DFT results

Compound, Space group, Theory, Result
Ca3Au3Ge, C2/m, r2SCAN, ħω_p 3.18 eV; rms electron group velocity at EF 4.70 ×10⁵ m/s; ρ·λ 24.5 ×10⁻¹⁶ Ω m²; lowest plasma frequency ωp 1.83 eV; largest principal plasma frequency 3.84 eV; best-axis ρλ 16.2 ×10⁻¹⁶ Ω m²
InMg₂, Pnma, r2SCAN, ħω_p 6.56 eV; rms electron group velocity at EF 10.1 ×10⁵ m/s; ρ·λ 12.3 ×10⁻¹⁶ Ω m²; lowest plasma frequency ωp 6.31 eV; largest principal plasma frequency 7.00 eV; best-axis ρλ 10.8 ×10⁻¹⁶ Ω m²
Ag₂Sc₃, P4/mmm, r2SCAN, ħω_p 3.36 eV; rms electron group velocity at EF 3.41 ×10⁵ m/s; ρ·λ 17.1 ×10⁻¹⁶ Ω m²; lowest plasma frequency ωp 1.47 eV; largest principal plasma frequency 3.99 eV; best-axis ρλ 12.6 ×10⁻¹⁶ Ω m²
CaLa2Pd2, P4/mbm, r2SCAN, ħω_p 3.10 eV; rms electron group velocity at EF 3.46 ×10⁵ m/s; ρ·λ 18.9 ×10⁻¹⁶ Ω m²; lowest plasma frequency ωp 3.08 eV; largest principal plasma frequency 3.13 eV; best-axis ρλ 18.3 ×10⁻¹⁶ Ω m²
Hf₃Pt₂Sc, Pmc2₁, r2SCAN, ħω_p 2.61 eV; rms electron group velocity at EF 3.32 ×10⁵ m/s; ρ·λ 26.3 ×10⁻¹⁶ Ω m²; lowest plasma frequency ωp 2.08 eV; largest principal plasma frequency 3.32 eV; best-axis ρλ 15.8 ×10⁻¹⁶ Ω m²
As₄Pd₂Rh₂Sr₃, P3̄m1, r2SCAN, ħω_p 4.44 eV; rms electron group velocity at EF 6.18 ×10⁵ m/s; ρ·λ 17.1 ×10⁻¹⁶ Ω m²; lowest plasma frequency ωp 0.34 eV; largest principal plasma frequency 5.43 eV; best-axis ρλ 11.4 ×10⁻¹⁶ Ω m²
AlGa₂Zn, P4/mmm, r2SCAN, ħω_p 11.84 eV; rms electron group velocity at EF 16.1 ×10⁵ m/s; ρ·λ 5.87 ×10⁻¹⁶ Ω m²; lowest plasma frequency ωp 11.35 eV; largest principal plasma frequency 12.08 eV; best-axis ρλ 5.68 ×10⁻¹⁶ Ω m²
TaRuGe, Ima2, r2SCAN, ħω_p 1.97 eV; rms electron group velocity at EF 2.10 ×10⁵ m/s; ρ·λ 28.3 ×10⁻¹⁶ Ω m²; lowest plasma frequency ωp 1.45 eV; largest principal plasma frequency 2.54 eV; best-axis ρλ 17.4 ×10⁻¹⁶ Ω m²
CuMg₃Pt₁₂, P4/mmm, r2SCAN, ħω_p 5.43 eV; rms electron group velocity at EF 4.41 ×10⁵ m/s; ρ·λ 8.29 ×10⁻¹⁶ Ω m²; lowest plasma frequency ωp 5.13 eV; largest principal plasma frequency 5.57 eV; best-axis ρλ 7.84 ×10⁻¹⁶ Ω m²
Sc4AlN3, P63/mmc, r2SCAN, ħω_p 3.72 eV; rms electron group velocity at EF 5.32 ×10⁵ m/s; ρ·λ 19.6 ×10⁻¹⁶ Ω m²; lowest plasma frequency ωp 1.08 eV; largest principal plasma frequency 4.50 eV; best-axis ρλ 13.6 ×10⁻¹⁶ Ω m²
Al₁₀LaNi₂, Cmcm, r2SCAN, ħω_p 3.94 eV; rms electron group velocity at EF 4.48 ×10⁵ m/s; ρ·λ 15.5 ×10⁻¹⁶ Ω m²; lowest plasma frequency ωp 3.44 eV; largest principal plasma frequency 4.29 eV; best-axis ρλ 13.6 ×10⁻¹⁶ Ω m²
Ta3Rh, P4/mmm, r2SCAN, ħω_p 5.58 eV; rms electron group velocity at EF 5.26 ×10⁵ m/s; ρ·λ 8.97 ×10⁻¹⁶ Ω m²; lowest plasma frequency ωp 4.67 eV; largest principal plasma frequency 5.98 eV; best-axis ρλ 7.89 ×10⁻¹⁶ Ω m²
TaNb4W4, I4/mmm, r2SCAN, ħω_p 6.25 eV; rms electron group velocity at EF 6.11 ×10⁵ m/s; ρ·λ 8.23 ×10⁻¹⁶ Ω m²; lowest plasma frequency ωp 5.62 eV; largest principal plasma frequency 7.36 eV; best-axis ρλ 6.08 ×10⁻¹⁶ Ω m²
Cr₄Cu₃MgO₁₂, Im3̄, r²SCAN+U, ħω_p 1.26 eV; rms electron group velocity at EF 0.99 ×10⁵ m/s; ρ·λ 32.9 ×10⁻¹⁶ Ω m²
Ga₃Ni₇, C2/m, r2SCAN, ħω_p 2.66 eV; rms electron group velocity at EF 2.59 ×10⁵ m/s; ρ·λ 20.4 ×10⁻¹⁶ Ω m²; lowest plasma frequency ωp 2.18 eV; largest principal plasma frequency 3.08 eV; best-axis ρλ 17.4 ×10⁻¹⁶ Ω m²
Au₂Bi₃, P2₁/m, r²SCAN+rVV10, ħω_p 5.17 eV; rms electron group velocity at EF 8.25 ×10⁵ m/s; ρ·λ 15.9 ×10⁻¹⁶ Ω m²; lowest plasma frequency ωp 3.91 eV; largest principal plasma frequency 5.79 eV; best-axis ρλ 13.1 ×10⁻¹⁶ Ω m²